DFT results

F⁺ fragment ion production via e⁻ + WH2F4 → WH2F3 + F⁺ + 2e⁻ in the gas phase by CCSD(T)//ωB97X-D3(BJ) (remark: not checked against measurements) -> thermochemical threshold energy at 0 K 22.15 eV
a free-standing (111) film of 3 cation layers cut from brookite (Pbca) TiO2, indexed on a 9.2 × 5.4 × 5.1 Å cell, bare by r2SCAN+rVV10 (remark: not checked against measurements) -> effective coordination number in cation layer 1 (counted from the surface, mean of both faces) 4.8, effective coordination number in cation layer 2 (counted from the surface, mean of both faces) 5.5
isolated Ne⁰–Cl⁰ atom pair, lowest electronic state found, relative to the separate atoms by scalar-relativistic CCSD(T) (remark: not checked against measurements) -> interaction energy (1 Å apart) 37.05 eV, interaction energy (1.1 Å apart) 25.16 eV, interaction energy (1.2 Å apart) 17.77 eV, interaction energy (1.3 Å apart) 12.79 eV, interaction energy (1.4 Å apart) 9.168 eV, interaction energy (1.5 Å apart) 6.480 eV
hydroxylated MgO(111), with 13.1 bridging OH per nm², surface O atom (bonded to 3 Mg, and to Mo of the adsorbate; level with the adsorbate-free surface's top heavy atom) beside the adsorbed product of the step O-H* + MoO2Cl2 → O-MoO2Cl* + HCl, coverage 1.09 per nm² by HSE06 ΔSCF on r2SCAN+rVV10 geometries (remark: its lab check passed, but had no case like this; the product may have lower forms) -> core-level O 1s binding energy (from the vacuum level of the adsorbate-free surface, calibrated to one measured line) 533.10 eV, core-level O 1s binding-energy shift (relative to the substrate's own line) 1.01 eV
uncovered (111) face of rhodium, F atom (bonded to 2 Rh of the surface) of reacted ClF3 (split into Cl (on Rh) and 3 × F (on Rh)), coverage 1.01 per nm² by RPBE ΔSCF on r2SCAN+rVV10 geometries (remark: its lab check passed, but had no case like this; other products may be lower) -> core-level F 1s binding energy (from the Fermi level, calibrated to one measured line) 682.51 eV
dissociative electron capture by gaseous ReO3(OH) to give ReO2(OH)⁻ and atomic oxygen by B2GP-PLYP-D3(BJ)//ωB97X-D3(BJ) (remark: not checked against measurements) -> thermochemical threshold energy at 0 K 4.40 eV
α-quartz SiO2 (P3221), P on O's site, net spin 1 μB at charge +4 and 0 μB at charge +3, in a metastable form at charge +3 by r2SCAN (remark: it has rearranged away from the named sites; one charge is never the lowest (negative U); a lower electronic state was found; an unsure charge correction; this method missed its lab check) -> transition level above valence band (+4/+3) 2.44 eV, transition level below conduction band (+4/+3) 4.16 eV
niccolite (NiAs) by r2SCAN (remark: not checked against measurements; the lattice has imaginary phonons at 295 K in one or more functionals) -> share of the Fermi surface area (open sheets) 69 %, share of the Fermi surface area (closed hole pockets) 18 %, share of the Fermi surface area (closed electron pockets) 14 %
amorphous In-Ga-Zn oxide (In:Ga:Zn = 1:3:2), Zn atom (bonded to 4 O at 1.90 to 2.04 Å), defect-free, quenched sample 7 by HSE06 on r2SCAN geometries (remark: such values missed their lab check; a learned potential made the glass) -> quadrupole coupling C_Q of ⁶⁷Zn 23.9 MHz
gaseous MnO2, name: manganese dioxide by r2SCAN-D4//ωB97X-D3(BJ) (remark: the doublet is spin-contaminated, so the true gap may differ much) -> electronic energy of the doublet relative to the quartet 0.64 eV
P42/nmc ZrO2 containing 6.25 cation% Gd, 3.12 cation% Si and compensating vacancies on 1.56% of O sites, stress-free, one quasi-random Zr29Gd2SiO63 cell by r2SCAN (remark: not checked against measurements) -> shortest edge of the pseudocubic cell 5.114 Å, middle edge of the pseudocubic cell 5.114 Å, longest edge of the pseudocubic cell 5.197 Å
Ir_2 cluster on the clean m-HfO2(-111) surface, lowest form found, unreacted with the surface by r2SCAN+rVV10 (remark: this method missed its lab check; rests on an intact structure that is metastable against reacting with the surface) -> binding energy per atom against isolated adatoms (positive if bound) 1.22 eV, energy to detach one atom as an isolated adatom 2.44 eV, energy per atom relative to the bulk metal 3.36 eV, binding energy per atom against free atoms (positive if bound) 4.22 eV
amorphous InGaZnO4 (cooled at 270 K/ps), Ga atom (neighbours O at 1.78, 1.84, 1.87 and 1.89 Å; nearest metal In at 2.81 Å), defect-free, quenched sample 1 by r2SCAN (remark: not checked against measurements; a learned potential made the glass) -> initial-state Ga 1s binding-energy shift (relative to its element's mean in the defect-free film) 0.16 eV
CH3NH2* -> CH2NH2* + H* on δ-Ni2Si(100) with Ni termination, in the b < a < c setting by rev-vdW-DF2 -> C-H distance in the transition state (breaking bond) 1.62 Å, magnitude of the transition state's imaginary frequency (rigid slab) 952 cm-1, net Bader charge on the adsorbate in the transition state -0.08 e, zero-point correction to the forward barrier -0.16 eV
amorphous In-Ga-Zn-O (In:Ga:Zn = 1:2:1), Zn atom (bonded to 4 O at 1.95 to 2.01 Å), defect-free, quenched sample 4 by r2SCAN (remark: such values missed their lab check; a learned potential made the glass) -> quadrupole coupling C_Q of ⁶⁷Zn -16.8 MHz, field-gradient asymmetry η 0.34
gas-phase electron-impact dissociative ionization e + WF2(NH2) → WF2⁺ + NH2 + 2e by ωB97M-V//ωB97X-D3(BJ) (remark: not checked against measurements; a ground state's spin is unsure) -> thermochemical threshold energy at 0 K 12.48 eV
zincblende GaP (F-43m), point defect Au(Ga), net spin 1 μB at charge -1 and 0 μB at charge -2 by r2SCAN (remark: this method missed its lab check) -> transition level above valence band (-1/-2) 0.84 eV, transition level below conduction band (-1/-2) 1.01 eV
palladium volume diffusion in crystalline fcc gold by RPBE (remark: the same calculation in r2SCAN missed its lab check) -> activation energy including any defect formation 1.18 eV
Al substituting for one Ti atom at a depth of 4.7 Å in Si-terminated C54 TiSi2(111), axes a < b < c by rev-vdW-DF2 (remark: this method missed its lab check on pure metals; the clean surface is partly reconstructed) -> substitution energy (Al taken from solid Al, Ti returned to solid Ti) 2.96 eV
Al-site S at the commensurate RuAl(110)/TiN(111) heterointerface, N-terminated on the TiN side, substituting for Al 3.0 Å from the interface plane, one solute atom per 1.64 nm², matched at 13:21 surface cells, rotated by 11.3°, TiN strained by 1.7% and -1.2% by r2SCAN (remark: not checked against measurements; an idealized interface, with no sites tried inside the TiN) -> segregation energy from a substitutional site in bulk RuAl (negative if bound) 0.01 eV
gaseous GeI4, from the crystal with space group Pa-3, 8 formula units per primitive cell, hypothetical packing copied from the Si analogue by rev-vdW-DF2 -> dipole moment 0.00 D, lowest harmonic wavenumber 49 cm-1, mean Ge-I bond length 2.534 Å
Si in place of Ru in the Ru(0001)/SiO2 (amorphous)/Ru(0001) heterostructure with a surplus of 1.1 O per nm², in the electrode's outer plane at interface 1, at a site bonded to 1 O + 9 Ru, 10.5×10¹³ per cm² by PBEsol (remark: one site in one model; only its sign was checked against measurements) -> shift of the electron barrier (positive if the effective work function rises) 0.18 eV
the reaction Mo(CH2CHCHCH2)3* → Mo(CH2CHCHCH2)2* + CH2CHCHCH2* on Mo(110) by rev-vdW-DF2 (remark: this method missed its lab check; the barrier may be far too high, as the path may not begin at the reactant's lowest pose; no saddle, as the path falls straight to the products) -> energy of the proposed path's top above the adsorbed reactant 0.90 eV, energy of the proposed path's top relative to the gas-phase reactant -5.31 eV
ZrO2 in the monoclinic P21/c phase with cation-site fractions of 12.5% Gd and 6.25% Ce and a compensating O-site vacancy fraction of 3.12%, stress-free, one quasi-random Zr26Gd4Ce2O62 cell by r2SCAN (remark: not checked against measurements) -> shortest edge of the pseudocubic cell 5.241 Å, middle edge of the pseudocubic cell 5.248 Å, longest edge of the pseudocubic cell 5.412 Å